Calculated properties

Within RPBE//rev-vdW-DF2, c-C(CHCH2)CHCHCHCHCH/Ru(0001) (remark: the same calculation in rev-vdW-DF2 missed its lab check) is found to have an E_ads (negative if bound) of -1.31 eV and a ΔE_form (ref. CH4(g) and H2(g)) of 8.51 eV.
Manganese in an interstitial position in disilicon dinitride oxide (Si2ON2) [Cmc21, no. 36] was studied in r2SCAN with HSE06 band edges (remark: a lower state may be missing; an unsure finite-size correction), where its ZPL energy for hole capture by the +1 charge state equals 3.50 eV, its lattice relaxation energy for hole capture by the +1 charge state equals 0.90 eV, its mean energy of the phonons coupled to hole capture by a centre of charge +1 equals 73 meV, its classical hole capture barrier (q = +1) equals 1.88 eV and its photoluminescence linewidth at 300 K for recombination of a valence-band hole with the defect in charge state +1 equals 0.64 eV.
An O atom (bonded to 2 Ga at 1.86 to 1.98 Å and 1 In at 2.22 Å; 2.5 Å from the defect's centre; 2.4 Å into the amorphous InGa3Zn2O8 from the interface) at an O vacancy (charge +2; 2.5 Å into the amorphous InGa3Zn2O8 from the interface) in a stack of amorphous HfO2 on amorphous InGa3Zn2O8 was studied in r2SCAN ΔSCF on HSE06 geometries (remark: atoms' shifts narrowly missed their lab check; one small model of the interface; includes a wider rearrangement of the stack), where its oxygen 1s binding energy minus its average over the interior of the amorphous InGa3Zn2O8 lacking the defect equals 0.06 eV.
rock salt Al0.83Sc0.17N with compensating vacancies on 2.08% of the cation sites and compensating vacancies on 2.08% of the N sites (zero stress, one Al39Sc8N47 special quasirandom structure (SQS)) was studied in LDA, where its a-axis lattice constant equals 4.105 Å.
Within r2SCAN+rVV10//rev-vdW-DF2, Rh(CH2CHCH2)(CO) adsorbed on Rh(211) (remark: the same calculation in rev-vdW-DF2 missed its lab check; the slab's lower magnetic state isn't used) is found to have a formation energy relative to Rh(s), CH4(g), H2O(g) and H2(g) of 2.58 eV.
SiF2/m-HfO2(-111) (clean surface) (molecularly adsorbed at 0.76 per nm²) was studied in rev-vdW-DF2//r2SCAN+rVV10 (remark: not checked against measurements; a bond of the surface opens), where its adsorption energy E_ads (negative = exothermic) equals -0.06 eV.
Within rev-vdW-DF2 with HSE06 band edges, substitutional aluminum on the zinc site in wurtzite zinc monoxide [P63mc, no. 186] (each chemical potential set to the energy per atom of the pure element) (remark: not checked against measurements) is found to have a defect formation energy at mid-gap of -4.59 eV and a most stable charge state with the Fermi level at midgap of 1 e.
The reaction Cl* + BuSH → SBu* + HCl (BuSH = butanethiol) on α-cristobalite SiO2(101) with 4.9 Cl per nm² (1.63 nm² cell, gas at 10 Pa) was studied in transition-state theory on ωB97M-V//r2SCAN+rVV10 (remark: r2SCAN+rVV10 missed its lab check on sticking probabilities), where its Arrhenius activation energy of the reaction from the adsorbed state at 250 °C equals 1.52 eV, its log10 of the forward rate constant from the adsorbed state (s⁻¹) at 250 °C equals -3.2, its base-10 logarithm of the reverse rate coefficient in s⁻¹ at 250 °C equals 0.6 and its log10 of the reactive sticking coefficient at 250 °C equals -16.5.
The reaction Sc(HCOO)2* + F* + HCOOH(g) → Sc(HCOO)3* + HF(g) at a top Sc atom (originally bonded to 5 F) on ScF3(100) at its fivefold site (1.62 nm² cell) was studied in r2SCAN+rVV10 (remark: not checked against measurements; a state may be metastable), where its ligand uptake energy (negative = exothermic) equals 0.09 eV.
Within RPBE, carbon in an interstitial position in cobalt metal (Co) [Fm-3m, no. 225] (ferromagnetic host, most favorable position, carbon adjacent to 6 cobalt atoms, supplied by CH4 giving off H2) (remark: this method missed its lab check on heats of solution) is found to have a solution energy without ZPE correction of 1.96 eV and a ZPE-corrected solution energy of 1.43 eV.
the reaction WO2Cl2* + Si* → WO2Cl* + SiCl* on Si-terminated tetragonal WSi2(112) was studied in RPBE//rev-vdW-DF2 (remark: this method puts whole depositions too far uphill), where its energy of reaction with all species adsorbed separately equals -0.48 eV.
gaseous MoOCl(OtBu) (name: (tert-butoxo)chlorooxomolybdenum) was studied in ωB97M-V//ωB97X-D3(BJ) (remark: the singlet is spin-contaminated, so the true gap may differ much), where its E(singlet) − E(triplet) equals 0.18 eV.
Within transition-state theory with Eckart tunneling on CCSD(T)//ωB97X-D3(BJ), the gas-phase oxidative addition MoI4 + SiH4 → MoH(SiH3)I4 (remark: the same calculation in ωB97M-V missed its lab check on rates; part of the path wasn't followed, so the barrier may be higher; needs a change of spin, so may be far slower; may be far slower at low pressure; a path in another spin may be far faster; its basis overbinds saddles with such heavy atoms, so the barrier is probably too low) is found to have a log10 of the HPL rate coefficient (cm³ molecule⁻¹ s⁻¹) on the singlet PES at 100 °C of -33.1, a log10 of the HPL rate coefficient (cm³ molecule⁻¹ s⁻¹) on the singlet PES at 200 °C of -28.8, a log10 of the HPL rate coefficient (cm³ molecule⁻¹ s⁻¹) on the singlet PES at 300 °C of -26.0 and a log10 of the HPL rate coefficient (cm³ molecule⁻¹ s⁻¹) on the singlet PES at 400 °C of -24.0.
Within r2SCAN, substitutional germanium on the silicon site in zircon (ZrSiO4) (remark: this charge state isn't settled) is found to have a r_min(Ge–O), charge state q = +1 of 1.72 Å, a displacement of Ge from the lattice site in charge state +1 of 0.13 Å, a r_min(Ge–O), charge state q = -2 of 1.92 Å and a displacement of Ge from the lattice site in charge state -2 of 0.50 Å.
Within PBEsol on HSE06 geometries, a substitutional zinc atom adjacent to copper in an interstitial position in diamond cubic elemental silicon (charge 0, spin 1/2, about Cs symmetry, nucleus: Si with 3 Si at 2.34 to 2.36 Å, 1 Cu at 2.53 Å and 1 Zn at 2.55 Å, with the most spin, mean of 2 alike) is found to have a spin density integrated over the atom's Voronoi cell of 0.107 electrons.
the reaction AlH(CH3)2Cl* → Al(CH3)2Cl* + H* on Al-terminated RuAl(100) was studied in harmonic transition-state theory on r2SCAN+rVV10//rev-vdW-DF2 (remark: the same calculation in rev-vdW-DF2 missed its lab check on barriers), where its log10 of the forward rate coefficient in s⁻¹ at 200 °C equals 4.9, its log10 of the forward rate coefficient in s⁻¹ at 300 °C equals 6.3, its log10 of the forward rate coefficient in s⁻¹ at 400 °C equals 7.3 and its base-10 logarithm of the per-site reverse rate constant in s⁻¹ at 300 °C and unit coverages equals 10.1.
Within CCSD(T)//ωB97X-D3(BJ), SF4Cl → SF3Cl + F (gas phase) (remark: not checked against measurements) is found to have a bond strength (BDE, 0 K) of 1.81 eV.
Within r2SCAN+rVV10//rev-vdW-DF2, SiBr2CH3* dissociation into CH3* + SiBr2* on the silicon-terminated (210) surface of TiSi (b < c < a setting) (remark: not checked against measurements) is found to have an energy of reaction with all species adsorbed separately of 0.74 eV.
An inhibitor layer of methanesulfonic acid (bound by MeSO3H → CH3SO3* + ½ H2) on clean (100) surface of TiN (A = 1.78 nm² per cell) was studied in optB88-vdW//r2SCAN+rVV10 (remark: r2SCAN+rVV10 missed its lab check on layers' densities and losses), where its saturation packing density, limited by available sites or by a loss of over 2.0 eV in energy gain relative to the first molecule equals 5.6 molecules per nm².
atomic I adsorbed on Si-terminated CoSi2(111) was studied in rev-vdW-DF2 (remark: this method missed its lab check on binding energies), where its adsorption free energy in the harmonic approximation at 200 °C and 10 Pa equals -1.54 eV, its adsorption free energy in the harmonic approximation at 300 °C and 10 Pa equals -1.33 eV and its adsorption free energy in the harmonic approximation at 400 °C and 10 Pa equals -1.13 eV.
An N atom (bonded to 2 H and C, and to Si of the surface) of intact adsorbed aniline on bare β-Si3N4(0001) (coverage 0.67 per nm²) was studied in PBEsol ΔSCF on r2SCAN+rVV10 geometries (remark: not checked against measurements; the surface is metastable, as it has a lower form), where its N 1s photoemission binding-energy shift ΔEb from the N site bonded to 2 H and C in an isolated aniline molecule equals 1.98 eV.
polar orthorhombic (Pca21) HfO2 with W on 12.5% of the cation sites and compensating vacancies on 6.25% of the cation sites (stress-free, one quasi-random Hf26W4O64 cell, uniform polarization reversal through the tetragonal structure) was studied in HSE06 on r2SCAN+rVV10 geometries (remark: the tetragonal structure is distorted), where its calculated energy gap (at the transition state) equals 2.80 eV.
Within transition-state theory on optB88-vdW//r2SCAN+rVV10, PCl3 adsorbed on H-covered Si0.5Ge0.5(100)-(2×1) in which both atoms of every dimer carry one H each (A = 1.22 nm² per cell) (remark: not checked against measurements; one random arrangement of the alloy) is found to have a common logarithm of k_des in s⁻¹ for the molecularly adsorbed species leaving intact at 150 °C of 11.9 and a common logarithm of k_des in s⁻¹ for the molecularly adsorbed species leaving intact at 250 °C of 12.7.
Interstitial Cu in BN [F-43m] (charge -1, no free-carrier scattering, 1e20 defects/cm³) was studied in r2SCAN + T-matrix and Boltzmann transport (remark: this method missed its lab check on dopants that give free carriers; the defect's scattering is probably a little low), where its LTC at 300 K with the defect modelled as massless and altering only the interatomic force constants equals 327 W/m-K.